DFT results

Calculations on Cl on C's site in C [Fd-3m] (net spin 1 μB at charge +2 and 2 μB at charge +1) with r²SCAN (remark: the spin is unsure) yield an offset ΔQ of the potential energy curve minima for charge states +2 and +1 of 1.08 amu^½ Å and a maximum displacement of any atom between the q = +2 and q = +1 geometries of 0.16 Å.
Calculations on a germanium dopant on an aluminum site in α-Al2O3 [R-3c] (N↑ − N↓ equivalent to 0 μB at q = -1 and 1 μB at q = -2) with r²SCAN (remark: one charge is never the lowest (negative U)) yield an offset ΔQ of the potential energy curve minima for charge states -1 and -2 of 4.42 amu^½ Å and a maximum displacement of any atom between the q = -1 and q = -2 geometries of 0.48 Å.
Calculations on interstitial H near the interface of SiO2 on Si0.5Ge0.5(001) strained to Si (8.6 Å into the Si0.5Ge0.5 from interface 1, bonded to 1 Ge + 1 Si at charge +1, bonded to 1 Si at charge -1) with HSE06 (remark: one site in one model; one charge is only metastable; includes a wider rearrangement of the stack; this method missed its lab check; includes rebonding) yield a total mass-weighted displacement, 0/-1 of 23.4 amu^½ Å.
Calculations on a single aluminum vacancy near the interface of fully strained Al0.25Ga0.75N on (0001)-oriented GaN (1.0 Å deep in Al0.25Ga0.75N, from interface 2 (N-polar (000-1) GaN against Al0.25Ga0.75N), 4-fold N coordinated) with HSE06 (remark: one site in one model; the defect moves or rebonds away from this site; this method missed its lab check; includes rebonding) yield a total mass-weighted displacement, +3/0 of 11.6 amu^½ Å.
Calculations on interstitial H near the interface of GeO2 on Ge(110) (7.7 Å into the Ge from interface 1, bonded to 2 Ge at charge +1, bonded to 1 Ge at charge -1) with HSE06 (remark: one site in one model; its depth differs with its charge; this method missed its lab check; includes rebonding) yield a total mass-weighted displacement, +1/-1 of 9.1 amu^½ Å.
Calculations on Bi on Y's site in cubic Y2O3 [Ia-3] (on the Y site with 6 O neighbours at a mean 2.28 Å, net spin 1 μB at charge -1 and 0 μB at charge -2, in a metastable form at charge -1) with DD-r²SCAN (remark: one charge is never the lowest (negative U)) yield an offset ΔQ of the potential energy curve minima for charge states -1 and -2 of 4.14 amu^½ Å and a maximum displacement of any atom between the q = -1 and q = -2 geometries of 0.25 Å.
With HSE06, we obtain for a tin dopant on a hafnium site in hafnon (HfSiO4) (N↑ − N↓ equivalent to 1 μB at q = +1 and 0 μB at q = 0) an offset ΔQ of the potential energy curve minima for charge states +1 and 0 of 3.43 amu^½ Å and a maximum displacement of any atom between the q = +1 and q = 0 geometries of 0.41 Å.
Calculations on extra Ga atom at an interstitial site near the amorphous Al2O3/amorphous InGaZn4O7 interface (in a-InGaZn4O7, 1.0 Å from interface 1, nearest neighbours 5 O (q = +3) and 3 O + 1 Zn (q = +1)) with HSE06 (remark: one site in one model; one charge is only metastable; includes a wider rearrangement of the stack; the defect moves or rebonds away from this site; this method missed its lab check; includes rebonding) yield a total mass-weighted displacement, +3/+1 of 15.8 amu^½ Å.
Calculations on the tantalum interstitial in GaAs (N↑ − N↓ equivalent to 2 μB at q = +1 and 1 μB at q = 0) with HISS yield an offset ΔQ of the potential energy curve minima for charge states +1 and 0 of 3.62 amu^½ Å and a maximum displacement of any atom between the q = +1 and q = 0 geometries of 0.15 Å.
Calculations on a tungsten–vacancy defect pair (W(Hf)–Va(O)) in monoclinic HfO2 [P21/c] (4-fold Hf-coordinated O site, mean distance 2.20 Å, total magnetic moment 2 μB for q = 0 and 3 μB for q = -1, metastable configuration for q = -1) with HSE06 yield an offset ΔQ of the potential energy curve minima for charge states 0 and -1 of 2.59 amu^½ Å and a maximum displacement of any atom between the q = 0 and q = -1 geometries of 0.15 Å.
With HSE06, we obtain for Al-site La near the a-Al2O3/a-InGa3Zn2O8 interface (d = 0.4 Å from interface 1 into a-InGa3Zn2O8, local coordination 5 × O) (remark: one site in one model; includes a wider rearrangement of the stack; involves a charge at which the stack's own anions bond to each other; not converged with the cell's size; includes rebonding) a total mass-weighted displacement, +2/0 of 24.0 amu^½ Å.
With HSE06, we obtain for a germanium–tellurium defect pair (Ge(Si)–Te(Si)) in Si (N↑ − N↓ equivalent to 0 μB at q = +2 and 1 μB at q = +1) an offset ΔQ of the potential energy curve minima for charge states +2 and +1 of 0.45 amu^½ Å and a maximum displacement of any atom between the q = +2 and q = +1 geometries of 0.03 Å.
Calculations on a vacancy–hydrogen defect pair (Va(C)–H(i)) in 4H-SiC (quasi-cubic C site, spin moment 1 μB in charge state 0 and 0 μB in charge state -1) with HSE06 yield an offset ΔQ of the potential energy curve minima for charge states 0 and -1 of 1.21 amu^½ Å and a maximum displacement of any atom between the q = 0 and q = -1 geometries of 0.13 Å.
Calculations on a germanium dopant on a zinc site in zinc blende ZnS (N↑ − N↓ equivalent to 1 μB at q = +1 and 0 μB at q = 0) with DD-r²SCAN yield an offset ΔQ of the potential energy curve minima for charge states +1 and 0 of 2.27 amu^½ Å and a maximum displacement of any atom between the q = +1 and q = 0 geometries of 0.17 Å.
Calculations on a hafnium–vacancy defect pair (Hf(Si)–Va(N)) in β-Si3N4 (3-fold Si-coordinated N site, mean distance 1.74 Å, total magnetic moment 0 μB for q = -1 and 1 μB for q = -2, metastable configuration for q = -1) with HSE06 yield an offset ΔQ of the potential energy curve minima for charge states -1 and -2 of 1.56 amu^½ Å and a maximum displacement of any atom between the q = -1 and q = -2 geometries of 0.08 Å.
With HISS, we obtain for a hydrogen–oxygen defect pair (H(i)–O(i)) in zinc blende Si0.5Ge0.5 [F-43m] (alloy with ordered site occupancy, spin-only moment 0 μ_B at charge state +1, 1 μ_B at charge state 0, higher-energy metastable configuration at charge state 0) (remark: one charge is never the lowest (negative U); one charge would lose its carrier to a band; depends on the cell's size) an offset ΔQ of the potential energy curve minima for charge states +1 and 0 of 0.67 amu^½ Å and a maximum displacement of any atom between the q = +1 and q = 0 geometries of 0.04 Å.